Simulation summary

At the rev-vdW-DF2//r²SCAN+rVV10 level, the etch step *RuCl + *Cl → RuCl2(g) (the Ru is an adatom, and takes Cl from the terrace) on Ru(0001) bearing 6.0 terrace Cl per nm² (lateral cell area of 1.01 nm²) (remark: not checked against measurements; its electronic state is in doubt; the open-shell product is less sure) shows an energy change of reaction through to fully separated products of 4.35 eV. At the r²SCAN+rVV10//rev-vdW-DF2 level, the conversion of surface-bound Al(CH3)3I and MoO2I into surface-bound Al(CH3)2I and MoO2(CH3)I on Mo(321) (remark: this method puts whole depositions too far uphill) shows an energy change of the surface reaction, each species adsorbed on its own of -1.42 eV.